Calculated properties

| Formula | Space group | Case | Functional | Remark | Principal ¹³C hyperfine value (smallest in size) [MHz] | Principal ¹³C hyperfine value (middle in size) [MHz] | Principal ¹³C hyperfine value (largest in size) [MHz] | Core-polarization part of the isotropic ¹³C hyperfine coupling [MHz] |
|---|---|---|---|---|---|---|---|---|
| carbon (C) | Fd-3m | S–vacancy pair, charge -1, spin 1/2, about D3d symmetry, nucleus: C with 4 C at 1.54 to 1.55 Å, 3.18 Å from the atom with the most spin, mean of 6 alike | HSE06 | - | 6.28 | 6.47 | 7.86 | -0.10 |
| 3C-silicon carbide | - | B on the C site paired with B on the C site, 3C polytype, charge +1, spin 1/2, about Cs symmetry, nucleus: C with 4 Si at 1.84 to 1.91 Å, 3.14 Å from the atom with the most spin | HSE06 | probably depends on the cell's size | 0.06 | -0.65 | 13.3 | -4.74 |